Calculated properties

A neutral Sn-on-Te antisite (7-fold site) in Cs2BaSn2Te4 in C2/m (27-atom cell, from the pure elements) was studied in HSE, where its defect formation energy equals 2.90 eV.